Simulation summary

W₂MoSe₄S₂ (P3m1) was studied in DFT-r2SCAN, where its Kurtz–Perry effective second-harmonic generation coefficient d_KP equals 5.10 pm/V, its maximum second-order NLO coefficient d for co-polarized fundamental and SH waves equals 6.91 pm/V and its Miller coefficient equals 0.005 pm/V.

Within DFT-r2SCAN, Mg₃ZnTe₄ (P4̄3m) is found to have a Kurtz–Perry effective second-harmonic generation coefficient d_KP of 13.4 pm/V, a maximum second-order NLO coefficient d for co-polarized fundamental and SH waves of 18.3 pm/V, a real part of the refractive index of 2.36 and a Miller coefficient of 0.140 pm/V.

GaNbF₆ (P312) was studied in DFT-r2SCAN, where its Kurtz–Perry effective second-harmonic generation coefficient d_KP equals 1.37 pm/V, its maximum second-order NLO coefficient d for co-polarized fundamental and SH waves equals 1.98 pm/V and its Miller coefficient equals 0.376 pm/V.

KIO₃ (potassium iodate) (R3) was studied in DFT-r2SCAN, where its Kurtz–Perry effective second-harmonic generation coefficient d_KP equals 8.77 pm/V, its maximum second-order NLO coefficient d for co-polarized fundamental and SH waves equals 11.7 pm/V and its Miller coefficient equals 0.757 pm/V.

Within DFT-r2SCAN, Y₃AlO₆ (Cmc2₁) is found to have a Kurtz–Perry effective second-harmonic generation coefficient d_KP of 0.63 pm/V, a maximum second-order NLO coefficient d for co-polarized fundamental and SH waves of 1.13 pm/V and a Miller coefficient of 0.033 pm/V.

Within DFT-r2SCAN, SrZnO₂ (strontium zincate) (P3₁21) is found to have a Kurtz–Perry effective second-harmonic generation coefficient d_KP of 2.13 pm/V, a maximum second-order NLO coefficient d for co-polarized fundamental and SH waves of 3.09 pm/V and a Miller coefficient of 0.116 pm/V.

Sb4Se3S3 (Pmc21) was studied in DFT-r2SCAN, where its Kurtz–Perry effective second-harmonic generation coefficient d_KP equals 11.4 pm/V, its maximum second-order NLO coefficient d for co-polarized fundamental and SH waves equals 19.5 pm/V and its Miller coefficient equals 0.006 pm/V.

Within DFT-r2SCAN, YAgSeS (P2₁) is found to have a Kurtz–Perry effective second-harmonic generation coefficient d_KP of 6.81 pm/V, a maximum second-order NLO coefficient d for co-polarized fundamental and SH waves of 11.7 pm/V and a Miller coefficient of 0.026 pm/V.

Within DFT-r2SCAN, Y2Ti2O7 (Cmc21) is found to have a Kurtz–Perry effective second-harmonic generation coefficient d_KP of 5.98 pm/V, a maximum second-order NLO coefficient d for co-polarized fundamental and SH waves of 10.2 pm/V and a Miller coefficient of 0.108 pm/V.

SrAg₂GeS₄ (I222) was studied in DFT-r2SCAN, where its Kurtz–Perry effective second-harmonic generation coefficient d_KP equals 5.37 pm/V, its maximum second-order NLO coefficient d for co-polarized fundamental and SH waves equals 7.33 pm/V and its Miller coefficient equals 0.041 pm/V.

BaCa2WN4 (Pmn21) was studied in DFT-r2SCAN, where its Kurtz–Perry effective second-harmonic generation coefficient d_KP equals 6.99 pm/V, its maximum second-order NLO coefficient d for co-polarized fundamental and SH waves equals 9.10 pm/V and its Miller coefficient equals 0.124 pm/V.

GaAl₃P₄ (P4̄3m) was studied in DFT-r2SCAN, where its Kurtz–Perry effective second-harmonic generation coefficient d_KP equals 18.8 pm/V, its maximum second-order NLO coefficient d for co-polarized fundamental and SH waves equals 25.7 pm/V, its real part of the refractive index equals 2.799 and its Miller coefficient equals 0.059 pm/V.

CaWON₂ (P1) was studied in DFT-r2SCAN, where its Kurtz–Perry effective second-harmonic generation coefficient d_KP equals 72.8 pm/V, its maximum second-order NLO coefficient d for co-polarized fundamental and SH waves equals 114 pm/V and its Miller coefficient equals 0.154 pm/V.

Within DFT-r2SCAN, chalcopyrite zinc silicon nitride is found to have a Kurtz–Perry effective second-harmonic generation coefficient d_KP of 2.62 pm/V, a maximum second-order NLO coefficient d for co-polarized fundamental and SH waves of 3.58 pm/V and a Miller coefficient of 0.046 pm/V.

MgCd₂O₃ (Cmc2₁) was studied in DFT-r2SCAN, where its Kurtz–Perry effective second-harmonic generation coefficient d_KP equals 10.2 pm/V, its maximum second-order NLO coefficient d for co-polarized fundamental and SH waves equals 24.6 pm/V and its Miller coefficient equals 0.291 pm/V.

CaSi₇N₁₀ (Pc) was studied in DFT-r2SCAN, where its Kurtz–Perry effective second-harmonic generation coefficient d_KP equals 0.94 pm/V, its maximum second-order NLO coefficient d for co-polarized fundamental and SH waves equals 2.05 pm/V and its Miller coefficient equals 0.039 pm/V.